monoclinic VTaZrSi6 [P2, No. 3]
functional: DFT (r2SCAN)
average DOS within approximately ±0.2 eV of the Fermi level: 0.253 states/eV per atom

B2 CoHf [Pm-3m, No. 221]
functional: DFT (r2SCAN)
remark: not the ground state
average DOS within approximately ±0.2 eV of the Fermi level: 0.390 states/eV per atom
mean carrier speed at the Fermi energy: 5.718 10⁵ m/s
electron spin polarization in an energy window around EF: 63.50 %
isotropic shear modulus μ (Hill approximation): 85.67 GPa
E_VRH: 216.7 GPa
C11: 274.6 GPa

MoReSe4, sheet, +0.75% uniaxial strain along a shortest lattice vector
functional: DFT (PBE)
average DOS within approximately ±0.2 eV of the Fermi level: 0.502 states/eV per atom
energy relative to the unstrained structure: 0.381 meV per atom
in-plane uniaxial stress (+ tensile, − compressive): 0.608 N/m

monoclinic VCrTe4 [P2/m, No. 10]
functional: DFT (LDA)
average DOS within approximately ±0.2 eV of the Fermi level: 0.783 states/eV per atom
electron spin polarization in an energy window around EF: 68.07 %
maximum local spin moment: 2.471 Bohr magnetons